Simulation summary

ZnInGaO4 [R3m], Pb on Ga's site, ordered model, charge +1; r2SCAN; on-site force constant of Pb along the softest direction: 24.8 eV/Å²; middle eigenvalue of the on-site force-constant matrix of Pb: 24.8 eV/Å²; maximum principal value of the onsite force-constant tensor Φ_ii of the lead atom: 29.4 eV/Å²
GaAs [No. 216], N_As at the perfect screw dislocation, Burgers vector 1/2⟨110⟩, line along ⟨110⟩, core structure: glide set, reconstructed with a double period, one defect per 16.0 Å of line; r2SCAN (remark: this method missed its lab check in Si); dislocation binding energy of the defect with charge 0, positive if attractive: 0.54 eV